When a sheet of HfZrSn2Se8 (on the lattice of HfZrSn2S8) is calculated with HSE, the calculated minimum direct energy gap is 1.276 eV.

We ran r²SCAN on MgSnGe2N4 [Cm] and found that its minimum first-shell distance around Mg is 2.056 Å and its d_max from Mg to its first coordination shell is 2.114 Å.

When orthorhombic NbWMo2S8 [Pmm2] (sheared by +3% between the [100] and [001] axes) is calculated with GFN1-xTB (tight binding), the calculated electronic band gap is 0.00 eV.

When tetragonal NbRuNiSi2 [I-4m2] (with the lattice vectors of ZrRuNiSi2) is calculated with SCAN, the density of electronic states g(E) within roughly 0.2 eV on either side of the Fermi level is 0.521 states/eV per atom.

When Ti3Mo5N8 [Pmm2] (+1.5% uniaxial strain along [001]) is calculated with GGA-PBE, the calculated electronic band gap is 0.00 eV.

We ran optB88-vdW on cubic HfTe2 [Pa-3] and found that its bulk modulus is 70 GPa.

We ran GGA-PBEsol on monoclinic InGaAl4N6 [Cm] (uniaxially strained by -0.75% along [010]) and found that its d_max from N to its first coordination shell is 2.111 Å and its mean ε_trans is 0.192 %.

We ran PET-MAD-S 1.6 (machine-learned potential) on trigonal TiSi4C4Sn [P3m1] and found that its lowest optical phonon frequency at Γ (imaginary shown as negative) is -33.20 cm⁻¹.

When a two-dimensional crystal of ordered MoS0.5Se1.5 (+0.8% uniaxial strain along the shortest lattice vector) is calculated with LDA, the E(ε) − E(0) is 0.717 meV/atom and the uniaxial stress (tension positive) is 0.947 N/m.

We ran GGA-PBEsol on tetragonal Rb2PtCl4 [P4/mmm] and found that its lattice parameter c is 4.397 Å, its D_calc is 3.748 g/cm^3, its average nearest-neighbor distance is 2.606 Å, its minimum first-shell distance around Cl is 2.305 Å and its d_max from Cl to its first coordination shell is 2.305 Å.

When Ni3O4 [Fd-3m] is calculated with optB88-vdW+U (remark: doubtful: the average over energy may be far from the value at the Fermi level itself, and can even change the other way), the density of electronic states g(E) within roughly 0.4 eV on either side of the Fermi level is 0.544 states/eV per atom.

When cubic Fe4Cu13Si4 [F-43m] is calculated with GGA-PBE, the ΔEf is 0.12 eV/atom.

When fluorite-type NiSi2 (uniaxial strain ∥ [110]: -3%, transverse dimensions constant) is calculated with GGA-PBE, the density of electronic states g(E) within roughly 0.2 eV on either side of the Fermi level is 0.294 states/eV per atom and the average Fermi velocity is 6.179 10⁵ m/s.

When monoclinic RuCo3Si8 [C2/m] is calculated with GFN1-xTB (tight binding), the mean atomic volume is 14.4 Å^3/atom.

When tetragonal CdAs2 [I4_122] ((001) biaxial strain, ε = +1%) is calculated with GGA-PBEsol, the lowest optical phonon frequency at Γ (imaginary shown as negative) is 47.71 cm⁻¹.

We ran r²SCAN on trigonal Ge11Sn [P3m1] and found that its ΔEf is 0.03 eV/atom.

When trigonal ordered ZnS0.625Se0.375 [P3m1] ((0001) biaxial strain, ε = +1%) is calculated with PET-MAD-S 1.6 (machine-learned potential), the E(ε) − E(0) is 1.803 meV/atom and the mean in-plane stress (negative in compression) is 1.378 GPa.

We ran PET-MAD-S 1.6 (machine-learned potential) on 2H-Ge ((0001) biaxial strain, ε = -1.2%) and found that its E(ε) − E(0) is 3.121 meV/atom and its mean in-plane stress (negative in compression) is -1.859 GPa.

When tetragonal SrFe2PbO6 [P4/mmm] is calculated with PET-OMat-S (machine-learned potential), the Voigt–Reuss–Hill shear modulus is 76.66 GPa, the Young's modulus E in the Hill approximation is 191.7 GPa, the elastic constant C11 is 212.6 GPa, the elastic constant C12 is 84.55 GPa, the elastic constant C13 is 86.35 GPa and the elastic constant C33 is 211.8 GPa.

We ran MEAM (force field) on rhombohedral NiPd [R-3m] and found that its mean atomic volume is 13.2 Å^3/atom.

We ran rev-vdW-DF2 on monoclinic GeSb2SeTe3 [Cm] (-3% equibiaxial strain in (010), other strain components zero) and found that its E(ε) − E(0) is 16.10 meV/atom and its mean in-plane stress (negative in compression) is -3.144 GPa.

We ran GGA-PBEsol on tetragonal CrReO6 [P4/mbm] (with the lattice vectors of CrMoO6) and found that its density of electronic states g(E) within roughly 0.4 eV on either side of the Fermi level is 0.284 states/eV per atom.

We ran PBE+D3 on SnSi3C2Ge2 [Amm2] (at 6 GPa) and found that its density of electronic states g(E) within roughly 0.2 eV on either side of the Fermi level is 0.193 states/eV per atom.

When MgBe2As2 [P-3m1] is calculated with PW91 (remark: doubtful: it includes the strain energy of another functional's geometry), the ΔEf is -0.35 eV/atom.

When 2H graphite (C) is calculated with rev-vdW-DF2, the length of lattice vector a is 2.466 Å, the lattice parameter c is 6.615 Å, the D_calc is 2.291 g/cm^3, the average nearest-neighbor distance is 1.424 Å and the minimum distance from C to any other atom is 1.424 Å. Experiment gives it a = 2.461, c = 6.707 Å (graphite α, hexagonal, 293 K) and a density of 2.25 g/cm³ (graphite, fibre).

When monoclinic ZrTi2SnS8 [C2/m] (uniaxially strained by +1.5% along [100]) is calculated with PBE+D3(BJ), the mean atomic volume is 20.5 Å^3/atom.

We ran MACE-MPA-0 (machine-learned potential) on TiZr3O8 [Pmmm] and found that its ΔEf is -3.30 eV/atom.

We ran PW91 on rock-salt PbTe (uniaxially strained by +1.5% along [001]) and found that its E(ε) − E(0) is 2.345 meV/atom and its stress along the uniaxial loading direction (positive for tension) is 1.449 GPa.

When YSc2InN4 [I-4m2] (-3% uniaxial strain along [001]) is calculated with GGA-PBEsol, the E(ε) − E(0) is 11.47 meV/atom and the stress along the uniaxial loading direction (positive for tension) is -10.24 GPa.

When rhombohedral Ti3V2N5 [R-3m] (uniaxially strained by +2% along [0001]) is calculated with GGA-PBEsol (remark: doubtful), the density of electronic states g(E) within roughly 0.2 eV on either side of the Fermi level is 0.503 states/eV per atom and the E(ε) − E(0) is 4.511 meV/atom.

When rhombohedral Sc3NO3 [R-3m] is calculated with r²SCAN, the calculated electronic band gap is 2.32 eV.

When orthorhombic VWSi4 [Cmmm] (uniaxially strained by +1% along [100]) is calculated with r²SCAN, the mean atomic volume is 13.1 Å^3/atom.